Simulation summary

Compound & Symmetry & System & Functional & Remark & Result \\
\hline
In4Sn3O12 & P1 & Mg substituting for In (site 3 of 4), 1 in 8 & TM & - & net μ_spin per cell 1 μ_B; largest atomic spin magnetic moment 0.374 μ_B \\
PdSe6I2 & P-1 & isolated sheet, number of layers: 1 & rVV10 & doubtful: it relaxed to a cell whose proportions differ from the given one's by over 8% & formation energy per atom -0.06 eV/atom \\